DFT results

We ran DFT (r2SCAN) on MgPd5Sb (space group P4/mmm) and found that its density ρ is 9.55 g/cc, its formation energy ΔE_cp relative to the most competing phases is -6 meV per atom, its atomization energy per atom is 4.04 eV per atom and its electronic density of states at the Fermi level N(E_F) is 0.25 per eV per atom.

When A15 Nb3Pt (space group Pm-3n) is calculated with DFT (r2SCAN), the density ρ is 11.37 g/cc, the formation energy ΔE_cp relative to the most competing phases is -15 meV per atom, the atomization energy per atom is 6.68 eV per atom and the electronic density of states at the Fermi level N(E_F) is 1.36 per eV per atom. Experimentally, Nb3Pt (Pm-3n) has a density of 11.5 g/cm³.

We ran DFT (r2SCAN) on BaPSn (space group P4/nmm) and found that its density ρ is 4.86 g/cc, its formation energy ΔE_cp relative to the most competing phases is 27 meV per atom, its atomization energy per atom is 3.76 eV per atom and its electronic density of states at the Fermi level N(E_F) is 0.35 per eV per atom.

When Ta2PtSe7 (space group C2/m) is calculated with r2SCAN+rVV10, the density ρ is 8.23 g/cc, the formation energy ΔE_cp relative to the most competing phases is 4 meV per atom, the atomization energy per atom is 4.89 eV per atom and the electronic density of states at the Fermi level N(E_F) is 0.10 per eV per atom.